DFT results

When TiCrB4 (space group P6/mmm, #191) is calculated with DFT-r2SCAN, the imaginary part of the interband dielectric function at 0.5 eV is 60, the imaginary part of the interband dielectric function at 0.75 eV is 45, the imaginary part of the interband dielectric function at 1 eV is 36, the imaginary part of the interband dielectric function at 1.25 eV is 28, the imaginary part of the interband dielectric function at 1.5 eV is 24 and the imaginary part of the interband dielectric function at 2 eV is 21. We ran DFT-r2SCAN on Ag3PdF8 (space group R-3m, #166) and found that its imaginary part of the interband dielectric function at 0.5 eV is 1.7, its imaginary part of the interband dielectric function at 0.75 eV is 0.44, its imaginary part of the interband dielectric function at 1 eV is 2.2, its imaginary part of the interband dielectric function at 1.25 eV is 5.6, its imaginary part of the interband dielectric function at 1.5 eV is 5.5 and its imaginary part of the interband dielectric function at 2 eV is 3.0. We ran DFT-r2SCAN on YRhAs (space group Pnma, #62) and found that its imaginary part of the interband dielectric function at 0.5 eV is 33, its imaginary part of the interband dielectric function at 0.75 eV is 17, its imaginary part of the interband dielectric function at 1 eV is 14, its imaginary part of the interband dielectric function at 1.25 eV is 13, its imaginary part of the interband dielectric function at 1.5 eV is 18 and its imaginary part of the interband dielectric function at 2 eV is 14. We ran DFT-r2SCAN on CaLa4Au5 (space group P4/mmm, #123) and found that its imaginary part of the interband dielectric function at 3 eV is 3.9 and its imaginary part of the interband dielectric function at 5 eV is 8.6. When HfTiPd4Zn2 (space group P4/mmm, #123) is calculated with DFT-r2SCAN, the imaginary part of the interband dielectric function at 3 eV is 11 and the imaginary part of the interband dielectric function at 5 eV is 11. We ran r²SCAN+rVV10 on KPaS2 (space group R-3m, #166) and found that its imaginary part of the interband dielectric function at 3 eV is 0.76 and its imaginary part of the interband dielectric function at 5 eV is 6.4. We ran DFT-r2SCAN on MgNbNi2Sn2 (space group R3m, #160) and found that its imaginary part of the interband dielectric function at 3 eV is 16 and its imaginary part of the interband dielectric function at 5 eV is 12. When Ti5O (space group C2/c, #15) is calculated with DFT-r2SCAN, the imaginary part of the interband dielectric function at 3 eV is 16 and the imaginary part of the interband dielectric function at 5 eV is 6.2. We ran DFT-r2SCAN on CaZrB4 (space group P6/mmm, #191) and found that its imaginary part of the interband dielectric function at 3 eV is 11 and its imaginary part of the interband dielectric function at 5 eV is 9.9. We ran DFT-r2SCAN on MoSi2-type Ti2Zn and found that its imaginary part of the interband dielectric function at 3 eV is 12 and its imaginary part of the interband dielectric function at 5 eV is 5.2. We ran DFT-r2SCAN on MgHfPd2Cu2Al2 (space group P-4m2, #115) and found that its imaginary part of the interband dielectric function at 0.5 eV is 75, its imaginary part of the interband dielectric function at 0.75 eV is 45, its imaginary part of the interband dielectric function at 1 eV is 22, its imaginary part of the interband dielectric function at 1.25 eV is 22, its imaginary part of the interband dielectric function at 1.5 eV is 26 and its imaginary part of the interband dielectric function at 2 eV is 15. When Mo5Sb4 (space group I4/m, #87) is calculated with DFT-r2SCAN, the imaginary part of the interband dielectric function at 0.5 eV is 32, the imaginary part of the interband dielectric function at 0.75 eV is 33, the imaginary part of the interband dielectric function at 1 eV is 36, the imaginary part of the interband dielectric function at 1.25 eV is 25, the imaginary part of the interband dielectric function at 1.5 eV is 21 and the imaginary part of the interband dielectric function at 2 eV is 18. We ran DFT-r2SCAN on LiHoSn (space group P63mc, #186) and found that its imaginary part of the interband dielectric function at 0.5 eV is 15, its imaginary part of the interband dielectric function at 0.75 eV is 10, its imaginary part of the interband dielectric function at 1 eV is 15, its imaginary part of the interband dielectric function at 1.25 eV is 16, its imaginary part of the interband dielectric function at 1.5 eV is 19 and its imaginary part of the interband dielectric function at 2 eV is 23. We ran DFT-r2SCAN on LaIn2 (space group Fd-3m, #227) and found that its imaginary part of the interband dielectric function at 3 eV is 22 and its imaginary part of the interband dielectric function at 5 eV is 6.0. When ZrInBi (space group P4/nmm) is calculated with r²SCAN+rVV10, the imaginary part of the interband dielectric function at 0.5 eV is 20, the imaginary part of the interband dielectric function at 0.75 eV is 26, the imaginary part of the interband dielectric function at 1 eV is 34, the imaginary part of the interband dielectric function at 1.25 eV is 39, the imaginary part of the interband dielectric function at 1.5 eV is 38 and the imaginary part of the interband dielectric function at 2 eV is 32. We ran DFT-r2SCAN on Pd5SbAs (space group P4/mmm, #123) and found that its imaginary part of the interband dielectric function at 0.5 eV is 48, its imaginary part of the interband dielectric function at 0.75 eV is 26, its imaginary part of the interband dielectric function at 1 eV is 23, its imaginary part of the interband dielectric function at 1.25 eV is 21, its imaginary part of the interband dielectric function at 1.5 eV is 21 and its imaginary part of the interband dielectric function at 2 eV is 20.